First-principles data

With r2SCAN, we obtain for the Mössbauer signal from 189Os nuclei in Sr11Os4O24 [I4_1/a] an average isomer shift relative to a ¹⁸⁹Ir source of -1.54 mm/s.